[PBE0-D3(BJ)//ωB97X-D3(BJ)] gas-phase dissociative ionization e⁻ + TiCl3(OMe) → TiCl2(OMe) + Cl⁺ + 2 e⁻ (remark: not checked against measurements): thermochemical threshold energy at 0 K = 16.92 eV
[r2SCAN+rVV10] clean (100) surface of TiN, MoCl5 adsorbed on a full inhibitor layer of pyridine (bound by pyridine → C5H4N* + ½ H2; 4.5 per nm²), in-plane cell area 1.78 nm² (remark: its electronic state is in doubt; the adsorbed precursor is ionized, so this holds only at about one per cell): shortest distance from the molecule's Cl to an inhibitor's H = 2.66 Å, height of the precursor's Mo above the undisturbed layer's top heavy atom = 2.6 Å, net Bader charge of the adsorbed molecule = -0.90 e
[r2SCAN on r2SCAN+rVV10 geometries] methylated silica glass (SiCOH) with three Si atoms for every two methyl groups (simulation cell Si27C18O45H54), reaction Si-O + H2S → Si-SH + H-O of one molecule with one Si-O bond, at one Si–O–Si linkage of 140°, 1.63 Å breaking bond selected for a low-energy saddle point, target Si bonded to 3 O and 1 C, leaving O to 2 Si (remark: the same calculation in r2SCAN+rVV10 missed its lab check on reaction energies; the glass is a bond-switching model): reaction energy (from the free gas and the empty glass, negative if favourable) = 0.44 eV
[ωB97M-V//ωB97X-D3(BJ)] the gas-phase dissociation SnF2Cl2⁻ → SnFCl2 + F⁻ (remark: not checked against measurements): dissociation energy at 0 K = 3.80 eV
[PBEsol] alpha-Al2O3 (R-3c), S migration by the interstitial mechanism, path: the lowest for long-range travel, charge -2 (remark: not checked against measurements): migration barrier = 2.05 eV
[r2SCAN+rVV10] fluorinated bixbyite In2O3(111), with 10.1 F per nm², band of the In-F stretch of F bonded to In (one mode per cell), 1.8 nm² per periodic cell (remark: such values missed their lab check in r2SCAN+rVV10; one of several forms of this termination; noisy force constants): harmonic wavenumber = 564 cm-1
[HSE06 (relaxed in HSE06)] O vacancy occupied by two H in amorphous Ga2O3, site-averaged (remark: a learned potential made the glass; not checked against measurements): reaction energy per H of filling the vacancy from H2 gas (negative if favourable) (charge 0 when empty and 0 when filled, Fermi level at the conduction band minimum) = 0.27 eV, reaction energy per H of filling the vacancy from H2 gas (negative if favourable) (charge +2 when empty and 0 when filled, Fermi level at the conduction band minimum) = -0.73 eV
[r2SCAN] amorphous Ga-Zn-O with Ga:Zn = 1:1, O atom (neighbours Ga at 1.86 Å (which has 4 O), Ga at 1.91 Å (3 O), Ga at 1.92 Å (4 O); 3.04 Å from the defect) at an O vacancy (charge +1; the missing O was bonded to 1 Ga and 3 Zn; nearest metals Ga at 1.8 Å, Zn at 2.1 Å, Zn at 2.7 Å, Ga at 2.8 Å and Zn at 3.1 Å) (remark: a learned potential made the glass; this form is never the stable one in HSE06): net s spin on the atom (in its PAW sphere) = 0.007 electrons, net p spin on the atom (in its PAW sphere) = 0.038 electrons
[PBEsol] polar orthorhombic (Pca21) ZrO2 with Y on 6.25% of the cation sites, Si on 3.12% of the cation sites and compensating vacancies on 1.56% of the O sites, stress-free, one quasi-random Zr29Y2SiO63 cell, uniform polarization reversal with oxygen crossing the cation planes, through Pbcm (remark: the same calculation in r2SCAN+rVV10 missed its lab check; real films switch at far lower fields): intrinsic coercive field from the path's steepest slope (forward) = 17.8 MV/cm, intrinsic coercive field from the path's steepest slope (backward) = 18.7 MV/cm
[rev-vdW-DF2] the reaction Ni(CH2CHCH2)(CH2CHCH)* → Ni(CH2CHCH2)* + CH2CHCH* on Si-terminated NiSi2(111) (remark: this method puts whole depositions too far uphill): reaction energy (each species adsorbed separately) = -0.49 eV
[PBEsol] TiO2/ZrO2 superlattice (anatase structure, (001) orientation), 1 and 1 cation planes in turn, stress-free, space group C2, the ideal anatase cell's axes a ≤ b (remark: the same calculation in PBEsol on the r2SCAN+rVV10 structure missed its lab check): optical permittivity along a = 5.36, optical permittivity along b = 5.36, optical permittivity along c = 5.03
[PBEsol] columbium (Im-3m, no. 229), diffusion of Nb-site Co via Nb vacancies, path: the lowest for long-range travel (remark: an unconfirmed saddle): migration barrier = 1.52 eV